Simulation summary

Compound  Symmetry  Functional  Remark  Excess enthalpy over a mechanical mixture of P4/mmm NiFe and P4/mmm CoFe [meV atom⁻¹]
monoclinic CoNi2Fe3  C2/m, #12  EAM (force field)  doubtful: the cell and its end members may not have kept one structure  13.18